Calculated properties

Cleavage along the (100) plane of tetragonal ZrO2 [P42/nmc, No. 137] (tetragonal structure, cut between atomic planes 1.80 Å apart, with Zr and O outermost on both sides) was studied in r²SCAN, where its cohesive stress at a rigid separation of 1.05 Å equals 22.9 GPa, its cohesive stress at a rigid separation of 1.4 Å equals 15.4 GPa, its cohesive stress at a rigid separation of 1.9 Å equals 8.12 GPa, its cohesive stress at a rigid separation of 2.6 Å equals 3.16 GPa and its cohesive stress at a rigid separation of 3.6 Å equals 0.81 GPa.

Within r²SCAN, cleavage along the (100) plane of cubic RhSi [P213, No. 198] (B20 structure, cut between atomic planes 1.43 Å apart, with Rh and Si outermost on both sides) is found to have a cohesive stress at a rigid separation of 1.4 Å of 10.6 GPa, a cohesive stress at a rigid separation of 1.9 Å of 5.23 GPa, a cohesive stress at a rigid separation of 2.6 Å of 2.07 GPa and a cohesive stress at a rigid separation of 3.6 Å of 0.55 GPa.

Within r²SCAN, brittle cleavage along a (111) sheet of Os solutes occupying Rh lattice sites in cubic Rh [Fm-3m, No. 225] (4.0 Os per nm² or 1 per 4 primitive cells of the plane, neutral cell, cut between atomic planes 2.19 Å apart) (remark: r2SCAN probably overstates the clean faces' magnetism) is found to have a cohesive stress at a rigid separation of 0.25 Å of 31.7 GPa, a cohesive stress at a rigid separation of 0.45 Å of 37.2 GPa, a cohesive stress at a rigid separation of 0.65 Å of 35.1 GPa, a cohesive stress at a rigid separation of 0.9 Å of 28.8 GPa, a cohesive stress at a rigid separation of 1.4 Å of 16.0 GPa and a cohesive stress at a rigid separation of 2.2 Å of 5.01 GPa.

Within r²SCAN, brittle cleavage along a (100) sheet of Ru solutes occupying Cu lattice sites in cubic Cu [Fm-3m, No. 225] (3.92 Ru per nm² or 1 per 4 primitive cells of the plane, neutral cell, cut between atomic planes 1.79 Å apart) is found to have a cohesive stress at a rigid separation of 0.25 Å of 19.9 GPa, a cohesive stress at a rigid separation of 0.45 Å of 25.6 GPa, a cohesive stress at a rigid separation of 0.56 Å of 26.1 GPa, a cohesive stress at a rigid separation of 0.65 Å of 25.8 GPa, a cohesive stress at a rigid separation of 0.9 Å of 22.7 GPa and a cohesive stress at a rigid separation of 1.4 Å of 13.8 GPa.

Within r²SCAN, cleavage on the (110) plane of SrTiO3 [Pm-3m] (cubic perovskite structure, a cut that shares one atomic plane's atoms between the two sides, with O outermost on both sides) (remark: in r2SCAN the structure is unstable, or nearly so, even before it's strained; this cut was chosen for its relaxed work, and a flat one may break fewer bonds) is found to have a cohesive stress at a rigid separation of 0.15 Å of 17.6 GPa, a cohesive stress at a rigid separation of 0.3 Å of 27.1 GPa, a cohesive stress at a rigid separation of 0.45 Å of 31.3 GPa, a cohesive stress at a rigid separation of 0.55 Å of 31.9 GPa, a cohesive stress at a rigid separation of 0.6 Å of 31.8 GPa and a cohesive stress at a rigid separation of 0.8 Å of 29.5 GPa.

Brittle cleavage along a (0001) sheet of Mo solutes occupying Ru lattice sites in hexagonal Ru [P63/mmc, No. 194] (3.95 Mo per nm² or 1 per 4 primitive cells of the plane, neutral cell, cut between atomic planes 2.13 Å apart) was studied in r²SCAN, where its cohesive stress at a rigid separation of 0.25 Å equals 32.3 GPa, its cohesive stress at a rigid separation of 0.45 Å equals 39.0 GPa, its cohesive stress at a rigid separation of 0.54 Å equals 39.6 GPa, its cohesive stress at a rigid separation of 0.65 Å equals 38.9 GPa, its cohesive stress at a rigid separation of 0.9 Å equals 34.5 GPa and its cohesive stress at a rigid separation of 1.4 Å equals 22.1 GPa.

Cleavage along the (0001) plane of hexagonal ZnS [P63mc, No. 186] (wurtzite structure, cut between atomic planes 2.34 Å apart, with Zn outermost on one side and S on the other) was studied in r²SCAN, where its cohesive stress at a rigid separation of 0.15 Å equals 9.44 GPa, its cohesive stress at a rigid separation of 0.3 Å equals 14.3 GPa, its cohesive stress at a rigid separation of 0.45 Å equals 16.4 GPa, its cohesive stress at a rigid separation of 0.6 Å equals 17.2 GPa, its cohesive stress at a rigid separation of 0.64 Å equals 17.0 GPa and its cohesive stress at a rigid separation of 0.8 Å equals 16.8 GPa.

Within r²SCAN, cleavage through a sheet of O on N sites in the (100) plane of TiN [Fm-3m] (2.79 O per nm² or 1 per 4 primitive cells of the plane, neutral cell, cut between atomic planes 2.12 Å apart, with Ti and N outermost on both sides) is found to have a cohesive stress at a rigid separation of 0.25 Å of 28.7 GPa, a cohesive stress at a rigid separation of 0.38 Å of 30.9 GPa, a cohesive stress at a rigid separation of 0.45 Å of 30.5 GPa, a cohesive stress at a rigid separation of 0.65 Å of 26.2 GPa, a cohesive stress at a rigid separation of 0.9 Å of 18.8 GPa and a cohesive stress at a rigid separation of 1.4 Å of 7.62 GPa.